DFT results

r2SCAN run on amorphous InGaZnO4 of low density (5.53 g/cm³), Zn atom (with a share of the trapped electrons; neighbours O at 1.96, 2.09 and 2.34 Å; nearest metal Zn at 2.49 Å; 2.47 Å from the defect) at interstitial H (charge -1; as a hydroxyl; nearest metals Ga at 2.4 Å, Zn at 2.5 Å, Zn at 2.5 Å, Zn at 2.9 Å and Ga at 3.1 Å) (remark: not checked against measurements; a learned potential made the glass; it may ionize in a larger cell; metals trap two of the electrons, and in HSE06 such forms are almost never as stable as charge +1; includes a lasting rearrangement of the glass; without the cell's charged background, about 0.2 eV higher per unit of positive charge; with the core hole its sign may differ) finished: initial-state Zn 1s binding-energy shift (relative to its element's mean in the defect-free film) = 0.57 eV, initial-state Zn 1s binding-energy shift (relative to the same atom without the defect) = 0.88 eV